DFT results

Crystal	System	Theory	Remark	Quadrupole coupling C_Q of ¹⁷O [MHz]
low-density a-InGaZnO4 model with ρ = 4.75 g·cm⁻³	O atom (bonded to 2 Ga and 1 Zn; 3.00 Å from the defect) at an O vacancy holding two H (charge +2; as one H on metal and a hydroxyl; the missing O was bonded to 1 In, 1 Ga and 1 Zn; nearest metals Ga at 1.8 Å, In at 2.1 Å, Zn at 2.6 Å, Ga at 3.1 Å and Zn at 3.8 Å)	LAK on r2SCAN geometries	such values missed their lab check; a learned potential made the glass	5.13